Simulation summary

Formula & Symmetry & Case & Theory & Remark & Result & experiment \\
\hline
Li4SbVO6 & C2 & - & MACE-MPA-0 (machine-learned potential) & - & lowest zone-centre optic mode frequency (negative when imaginary) 127.7 cm-1 & - \\
MgMnC$_{2}$O$_{6}$ & R-3 & - & PBE+U & - & formation enthalpy -2.24 eV/atom & - \\
CaNiSb & I4$_{1}$md & - & PBE & - & formation enthalpy -0.64 eV/atom & - \\
LaNiGa$_{2}$ & Cmmm & ε$_{biax}$ = +1.5% in the (001) plane & MACE-MPA-0 (machine-learned potential) & - & mean atomic volume 20.5 Å³ per atom & - \\
InAlPSb & R3m & - & r2SCAN & - & C$_{33}$ 121.0 GPa; C$_{44}$ 28.24 GPa; VRH Poisson's ratio 0.270; H$_{V}$ (empirical estimate) 4.975 GPa; speed of sound (longitudinal, polycrystalline) 4.851 km/s; polycrystalline shear wave velocity 2.721 km/s & - \\
MnPd$_{2}$Al & Fm-3m & in the MnCu$_{2}$Al lattice & PBEsol & - & average nearest-neighbor distance 2.531 Å; ⟨d⟩ from the Pd site to its 8 NNs 2.531 Å & - \\
Cd5SSe4 & R3m & +3% biaxial strain in the (001) plane & HSE06 & doubtful: the step to a band edge, which was taken from another method's bands, may not hold here & theoretical bandgap 1.44 eV & - \\
Ba$_{2}$Zr$_{2}$Ge$_{3}$O$_{12}$ & R-3 & in the Ba$_{2}$Zr$_{2}$Ti$_{3}$O$_{12}$ lattice & vdW-DF-cx & - & theoretical bandgap 3.02 eV & - \\
Sn2Pb3CGe4 & R3m & - & PET-MAD-S 1.6 (machine-learned potential) & - & G$_{VRH}$ 22.93 GPa; VRH Young's modulus 60.15 GPa; C$_{11}$ 85.14 GPa; C$_{12}$ 37.80 GPa; C$_{13}$ 34.02 GPa; C$_{33}$ 97.50 GPa & - \\
InGaSSe & - & 2D slab & PBE & without LO-TO splitting & highest Γ-point phonon frequency 303 cm-1 & - \\
zinc-blende ZnS & F-43m & +2.4% biaxial strain in the (001) plane, other dimensions held & PBE & - & orientationally averaged effective hole mass (harmonic average) 0.363 m₀; strain energy 10.56 meV per atom; average of the two in-plane principal stresses (tension taken as positive) 3.297 GPa & unstrained ZnS (zincblende, F-43m): hole mass = 0.59 m_e (300 K) \\
TiWO$_{5}$ & Pmn2$_{1}$ & ε$_{biax}$ = +1.6% in the (001) plane & PBE & - & orientationally averaged effective hole mass (harmonic average) 2.263 m₀; strain energy 4.324 meV per atom; average of the two in-plane principal stresses (tension taken as positive) 3.067 GPa & - \\
ordered Cs$_{0.5}$Rb$_{0.5}$H & P4/mmm & - & PET-OMAD-S (machine-learned potential) & - & lowest zone-centre optic mode frequency (negative when imaginary) 36.60 cm-1 & - \\
RbO$_{3}$Br & R3m & - & LDA & - & average ε$_{∞}$ 2.749; zero-frequency electronic refractive index (directional average) 1.658; birefringence Δn (n$_{e}$ − n$_{o}$) -0.141 & - \\
Fe2CoNi & I-4m2 & - & revPBE & - & magnetic moment per atom 1.82 Bohr magnetons per atom & - \\
ZrTiS$_{2}$Se$_{2}$ & P3m1 & - & r²SCAN+rVV10 & - & formation enthalpy -1.56 eV/atom & - \\